First-principles data

monoclinic HfO2 (space group P21/c), Mg on Hf's site next to a vacancy of O, charge +1, spin 1/2, on the O site with 3 Hf at a mean 2.08 Å, about C1 symmetry, nucleus: Hf with 7 O at 2.04 to 2.26 Å, 4.62 Å from the atom with the most spin
functional: DD-PBE0 on HSE06 geometries
remark: this charge is never the stable one; the isotropic part lacks core polarization
isotropic hyperfine coupling constant of ¹⁷⁷Hf: 2.93 MHz
axial hyperfine constant b of hafnium-177 with A∥ = a + 2b: 1.01 MHz